DFT results

formula, system, method, remark, result
Ti_5 cluster on the clean m-HfO2(-111) surface, "putative global minimum, unreacted with the surface", rev-vdW-DF2, the same calculation in r2SCAN+rVV10 missed its lab check, energy per atom relative to the bulk metal 1.25 eV; binding energy per atom against free atoms (positive if bound) 4.13 eV
gas-phase dissociative electron attachment e⁻ + VCl3(NEt2) → VCl2(NEt2) + Cl⁻, -, PBE0-D3(BJ)//ωB97X-D3(BJ), not checked against measurements; a structure keeps a stray imaginary mode, thermochemical threshold energy at 0 K -0.20 eV
cluster of 2 iridium atoms on the tungsten (110) surface with half a monolayer of oxygen ordered (2×1) in threefold hollow sites, "lowest-energy isomer located, incl. any surface reaction", r²SCAN+rVV10, "it reacts with the surface, and a lower structure may well be missing", shortest Ir-Ir distance within the cluster 3.14 Å; net Bader charge on the cluster -1.48 e; adhesion energy against the free cluster frozen in this shape (positive if bound) 12.21 eV
Ruddlesden-Popper Sr5Ti4O13 with 2 Pb for Sr in 2 formula units, "lowest arrangement found, stress-free, space group P-1", HSE06 on r²SCAN+rVV10 geometries, not checked against measurements, calculated band gap 2.75 eV